Simulation summary

DFT-PBEsol gives Hf3FeIr2 (space group P4/mmm) (remark: doubtful) a total magnetic moment per atom of 0.13 μ_B/atom. DFT-PBEsol gives Ga2CuAu4Mn (space group P4/mmm) (on the lattice of MnRh4CuGa2) a total magnetic moment per atom of 0.43 μ_B/atom.